Zr(CH3)F3* + H* → ZrF3* + CH4* on Al-terminated D0₂₃-ZrAl3(110) by RPBE//rev-vdW-DF2 (remark: the saddle is only one stage's, and another may be higher; DFT didn't follow the whole path) → activation barrier from the separately adsorbed reactants 0.72 eV
defect complex of N_O and F near the interface of amorphous Al2O3 on amorphous InGaZnO4, 2.5 Å from interface 1 on the amorphous InGaZnO4 side by HISS (remark: one site in one model; the glass itself may hold the carrier; includes a wider rearrangement of the stack; an unsure charge correction; the same calculation in HSE06 missed its lab check) → transition level above valence band of amorphous InGaZnO4 (+4/-2) 2.70 eV
RuTi in No. 221, substitutional Fe on the Ti site (Fe(Ti)) by optB86b-vdW on r2SCAN geometries (remark: not checked against measurements) → solution energy (against bulk Fe and bulk Ti) 1.85 eV
a Si dangling bond (backed by three Si) near the interface of HfO2/SiO2 on Si(001), 0.6 Å into the Si from interface 4, the lower (001) face of Si against SiO2, total charge 0, reaction: Si• + HF → Si-F + H by HISS (remark: one path at one site in one model; not checked against measurements) → reaction energy from separated reactants to separated products 0.49 eV
bixbyite In2O3 in No. 206, Ti–vacancy complex (Ti(In)–v(In)), at In sites with 6 O neighbors (average 2.18 Å) and 6 O neighbors (average 2.19 Å), spin moment 1 μB in the -1 charge state and 0 μB in the -2 charge state, with the -1 charge state in a metastable structure by r2SCAN meta-GGA (remark: one charge is never the lowest (negative U); the host also self-traps holes; such values missed their lab check) → emission width at 0 K (hole capture at charge -2) 0.31 eV
adsorbate-free (-111) face of monoclinic-phase HfO2, band of the rock of CH3 bonded to N (the highest in wavenumber of 3 such; 2 modes per cell) at the reacting site after the step SiMe2(NMe2)2 → SiMe2(NMe2)* + NMe2*, 1.3 nm² supercell by r2SCAN+rVV10 (remark: the product may have lower forms) → share of the named motion in the band 67 %
As dangling bond (backed by two Ga and one Al) with added OH near the interface of Al2O3 on As-terminated GaAs(001), 1.0 Å deep in GaAs, measured from interface 2, its As-terminated (001) bottom face adjoining Al2O3 by HSE06 hybrid DFT (remark: one site in one model; the site was built around H, so may be tight; a lower structure may be missing; the passivant also bonds to other atoms; not checked against measurements) → binding energy (positive if bound) relative to a free OH radical (Fermi level at the VBM of GaAs) 2.34 eV, binding energy (positive if bound) relative to a free OH radical (Fermi level at mid-gap of GaAs) 2.96 eV, binding energy (positive if bound) relative to a free OH radical (Fermi level at the CBM of GaAs) 3.26 eV
N2H4 on EtCp-precovered Ru(10-15) (1.8 EtCp/nm²), 1.69 nm² surface supercell by optB88-vdW//rev-vdW-DF2 (remark: the same calculation in rev-vdW-DF2 missed its lab check on clean surfaces) → adsorption energy (negative if bound) -1.50 eV
hydroxylated α-Al2O3(0001), with 15.3 bridging OH per nm², adsorbed product of the step O-H* + SiH(NMe2)3 → O-SiH(NMe2)2* + HNMe2, coverage 0.73 per nm² by r2SCAN on r2SCAN+rVV10 geometries (remark: the product may have lower forms) → shift of the vacuum level by the adsorbate (relative to the adsorbate-free surface) 0.06 eV
one extra Fe atom in 7% F fluorosilicate glass (SiOF), net charge +1, mean of per-cell minimum-energy sites by r2SCAN meta-GGA (remark: the glass is a bond-switching model) → Bader charge of Fe 0.84 e, net spin moment 3 μB
amorphous In-Ga-Zn oxide (In:Ga:Zn = 2:3:1), Ga atom (bonded to 4 O at 1.80 to 1.92 Å) (the higher in coupling of 2 such), defect-free, quenched sample 3 by r2SCAN meta-GGA (remark: such values missed their lab check; a learned potential made the glass) → quadrupole coupling C_Q of ⁷¹Ga 22.5 MHz, field-gradient asymmetry η 0.31
amorphous GaZnO_x (Ga/Zn = 5/1), O atom (bonded to 2 Ga and 1 Zn; 3.17 Å from the defect) at interstitial H (charge -1; as a hydroxyl; nearest metals Zn at 2.3 Å, Ga at 2.3 Å, Ga at 2.4 Å, Ga at 2.7 Å and Ga at 3.0 Å) by r2SCAN meta-GGA (remark: such values missed their lab check; a learned potential made the glass; metals trap two of the electrons; includes a lasting rearrangement of the glass) → quadrupole coupling C_Q of ¹⁷O 2.67 MHz, field-gradient asymmetry η 0.79
AlClI* → AlCl* + I* step on a θ-CuAl2(101) slab with mixed Al/Cu termination by rev-vdW-DF2 → Al-I distance in the transition state (breaking bond) 3.31 Å, magnitude of the transition state's imaginary frequency (rigid slab) 49 cm-1, net Bader charge on the adsorbate in the transition state -0.18 e, zero-point correction to the forward barrier -0.01 eV
bare Ir(111) surface, band of the rock of CH2 bonded to C and Ir (mixed with the rock of CH3 bonded to C; 2 modes per cell) at the reacting site after the step ZnEt* → Zn* + Et* (earlier: ZnEt2 dissociates at its bond to Et), 1.0 nm² supercell by rev-vdW-DF2 (remark: such values missed their lab check in r2SCAN+rVV10; the product may have lower forms) → harmonic wavenumber (intensity-weighted mean) 640 cm-1
an O vacancy with 2 N in place of 2 O beside it near the interface of amorphous HfO2 on amorphous In2O3, 1.3 Å into the amorphous In2O3 from interface 1 by r2SCAN meta-GGA (remark: one site in one model; one charge is only metastable; the defect moves or rebonds away from this site; a nearby site is lower; a lower state of another sort isn't counted; an unsure charge correction; the same calculation in HSE06 missed its lab check) → transition level above valence band of amorphous In2O3 (+5/+4) 3.19 eV
Si(100)-(2×1), with one H on each dimer atom, reaction Si-H* + Zr(MeCp)2Me(OMe) → Si-Zr(MeCp)2(OMe)* + CH4 (ligand exchange on a hydrogen-ended surface), 1.18 nm² cell by HSE06-D3(BJ)//r2SCAN+rVV10 (remark: crowded by its periodic images; its k-points omit Γ, so the gap may be too wide) → calculated gap of the thin slab with its surface states (at the transition state) 2.10 eV
MgO(100) with each replaced O exchanged for 2 F, 2.8 per nm², starting from the bare surface, recoil ejection of F from the surface, F atom 2.01 Å below the topmost atom, with 4 F-Mg bonds to the surface, 17.41 eV recoil along the outward surface normal, 1.41 nm² cell, 0 K, single trajectory by r2SCAN molecular dynamics → rise of the F (at 37.01 fs) 3.51 Å, rise of the F (at 44.47 fs) 4.00 Å, rise of the F (at 53.44 fs) 4.55 Å, rise of the F (at 61.58 fs) 5.02 Å
ordered Hf0.5Zr0.5O2 in No. 7, N–W complex (N(O)–W(Hf)), ordered alloy, lowest-energy configuration for each charge state by HSE06 hybrid DFT (remark: the supercell may bias an open shell's anisotropy; not checked against measurements) → slope of the formation energy with tensile biaxial strain in the (001) plane (charge -1, Fermi level at the valence band top) 16 meV/%, slope of the formation energy with tensile strain under uniaxial stress along [100] (charge -1, Fermi level at the valence band top) 35 meV/%
Ge4Se3S in P-1, W on Ge's site, an ordered alloy, on the 2i site with 1 S + 2 Se neighbours at a mean 2.53 Å by DD-RSH-CAM → zero phonon line (hole capture at charge 0) 0.74 eV, relaxation energy (hole capture at charge 0) 0.28 eV, mean phonon energy (hole capture at charge 0) 24 meV, lower bound on the Huang Rhys factor (hole capture at charge 0) 11.7, classical barrier to nonradiative capture (hole capture at charge 0) 0.19 eV, emission peak if radiative (hole capture at charge 0) 0.46 eV
amorphous InZnO_x (In/Zn = 1/1), O atom (bonded to 1 In and 2 Zn; 3.74 Å from the defect) at an O vacancy (charge 0; the missing O was bonded to 1 In and 2 Zn; nearest metals Zn at 1.4 Å, Zn at 1.7 Å, In at 1.9 Å, Zn at 3.4 Å and Zn at 3.5 Å) by LAK on r2SCAN geometries (remark: such values missed their lab check; a learned potential made the glass) → quadrupole coupling C_Q of ¹⁷O 4.48 MHz
bare β-Si3N4(10-10), surface N atom (bonded to 2 Si, and to Al of the adsorbate; level with the adsorbate-free surface's top heavy atom; one of 2 alike) beside reacted AlMe3 (split into CH3Al (on N) and 2 × CH3 (on Si)), coverage 0.76 per nm² by r2SCAN on r2SCAN+rVV10 geometries (remark: other products may be lower) → Bader charge of N (ground state) -2.30 e, Bader charge of N (with the core hole, counting its charge) -1.71 e
individual aluminum atom adsorbed on the (111) surface of rhodium under an equibiaxial compressive strain of 3% by DFT (PBEsol) → distance to the nearest Rh atom (at the easiest hop's saddle) 2.36 Å, height above the clean surface's outermost atom (at the easiest hop's saddle) 1.94 Å, Bader charge (at the easiest hop's saddle) 1.13 e, magnitude of its Hirshfeld spin moment (at the easiest hop's saddle) 0.00 μB
CH3CH2OH* → CH3CHOH* + H* on acac-precovered Mo(110) (2.3 acac/nm²), 1.75 nm² cell, acac: acetylacetonate by harmonic transition-state theory on RPBE//rev-vdW-DF2 (remark: the layer has a lower arrangement that the search missed; the reactant is unbound in this method, so this means little) → log10 of the forward rate constant in s⁻¹ (200 °C) 0.2, log10 of the forward rate constant in s⁻¹ (300 °C) 2.3, log10 of the forward rate constant in s⁻¹ (400 °C) 3.9
amorphous In-Ga-Zn oxide (In:Ga:Zn = 3:1:2), In atom (neighbours O at 2.11, 2.13, 2.16, 2.22, 2.33 and 2.39 Å; nearest metal Ga at 2.90 Å; 3.64 Å from the defect) at an O vacancy (charge +2; the missing O was bonded to 1 In, 2 Ga and 1 Zn; nearest metals Zn at 2.2 Å, Ga at 2.3 Å, Ga at 2.4 Å, In at 2.5 Å and Zn at 3.4 Å) by r2SCAN meta-GGA (remark: such values missed their lab check, which had only other elements; a learned potential made the glass; the sign means little, as η is near 1) → quadrupole coupling C_Q of ¹¹⁵In -188 MHz, field-gradient asymmetry η 0.95
amorphous SiOₓ with x = 1.75 (modelled as Si40O70), one He atom, at one cell's lowest site, centred 3.16 Å from the nearest atom of the undisturbed glass, closest contact He to O 3.15 Å by r2SCAN+rVV10 (remark: not checked against measurements; the glass is a bond-switching model) → solution energy (from the free gas, negative if bound) -0.04 eV, zero-point correction to the solution energy 0.01 eV
4H-SiC, substitutional Ag on the Si site (Ag(Si)), 4H polytype, charge 0, spin 3/2, on the hexagonal site of Si, about C3v symmetry, nucleus: C with 4 Si at 1.88 Å, 4.77 Å from the atom with the most spin, mean of 6 alike by r2SCAN on HSE06 geometries → net spin on the atom (in its Voronoi cell) 0.034 electrons
SiH2Cl2 on AlN(0001) where there are three F to every four outermost Al atoms, adsorbed as the whole molecule, 1.00 per square nanometre by r2SCAN+rVV10 (remark: the slab has an unscreened polarization field; at best metastable, as a reacted form is lower in r2SCAN+rVV10; a bond of the surface opens) → net Bader charge on the adsorbate 0.07 e, vacuum level shift on adsorption 0.23 eV
Ru2Al3 in No. 139, free-standing (001) slab, 1.43 nm thick,, atomic layers: 10, termination: Al on Ru (both surfaces), as-cut outer layer spacing: 1.26 Å, temperature: 300 K, current direction: [010], projection: atomic spheres by r2SCAN meta-GGA → share of the ballistic conductance (layer 7 from the top, Ru) 19.3 %, share of the ballistic conductance (layer 8 from the top, Al) 1.1 %, share of the ballistic conductance (layer 9 from the top, Ru) 25.8 %, share of the ballistic conductance (layer 10 from the top, Al) 2.0 %
gaseous Ru(acac)(CO), name: (acetylacetonato)(carbonyl)ruthenium by G0W0@ωB97X-D3(BJ)//ωB97X-D3(BJ) (remark: not checked against measurements) → binding energy of occupied level 7 (counted from the highest, with levels of like energy grouped) 10.4 eV, binding energy of occupied level 8 (counted from the highest, with levels of like energy grouped) 11.3 eV, binding energy of occupied level 9 (counted from the highest, with levels of like energy grouped) 12.7 eV, binding energy of occupied level 10 (counted from the highest, with levels of like energy grouped) 13.2 eV, binding energy of occupied level 11 (counted from the highest, with levels of like energy grouped) 13.7 eV, binding energy of occupied level 12 (counted from the highest, with levels of like energy grouped) 13.9 eV
hydroxylated anatase TiO2(001), with 4.7 terminal OH per nm², F atom (bonded to Ti of the surface) of intact adsorbed ClF3, coverage 0.78 per nm² by r2SCAN+rVV10 (remark: the real surface's full reconstruction is left out; partly dissociated, with a bond stretched by over 18%) → bond length F-Ti (to the surface) 1.92 Å, height above the adsorbate-free surface's top heavy atom 0.3 Å
alpha-Ge, C–N complex (C(Ge)–N(Ge)), total magnetic moment 1 μB for q = 0 and 0 μB for q = -1 by HSE06 + one-dimensional multiphonon theory (remark: from an extrapolated curve; other routes probably dominate; such values missed their lab check badly, and real capture can be far faster) → direct multiphonon capture cross-section at 300 K (hole capture at charge -1) 5.7e-15 cm², direct multiphonon capture cross-section at 150 K (hole capture at charge -1) 1.9e-15 cm², direct multiphonon capture cross-section at 450 K (hole capture at charge -1) 9.9e-15 cm², direct multiphonon capture coefficient at 300 K (hole capture at charge -1) 1.1e-07 cm³/s, activation energy of the capture cross-section near 300 K (hole capture at charge -1) 0.04 eV
tetragonal PbTiO3, substitutional Cd on the Pb site (Cd(Pb)), using elemental reference phases for the atomic chemical potentials by r2SCAN with HSE06 band edges (remark: not checked against measurements) → formation energy with Fermi level in mid gap 0.58 eV, most stable charge with Fermi level in mid gap 0.00 e